Q: What does r²SCAN shifted to the HSE06 gap give for Sr2NiNpS5 (space group Cmc21)?
A: The refractive index at long wavelengths is 2.43, the electronic permittivity is 5.91, the refractive index at 589 nm is 2.69, the birefringence at long wavelengths is 0.213, the birefringence at 589 nm is 0.329 and the onset of direct absorption at 1 per μm is 1.98 eV.

Q: What does r²SCAN+U+rVV10 give for LiMnIn2Br5 (space group Cmc21)?
A: The nearest neighbours (Li–Br) is 2.45 Å, the nearest neighbours (Mn–Br) is 2.68 Å and the nearest neighbours (In–Br) is 3.11 Å.